Task: estimate the r2SCAN+D3(BJ)-ATM result for the (11-20) facet of MgCdSTe in R3m (8.6 Å thick).
Answer: ionization potential 5.77 eV

Q: What does r2SCAN meta-GGA give for the (101) surface of ScZr4Co5 in P4/mmm (9.2 Å film)?
A: The calculated band gap E_g is 0.00 eV.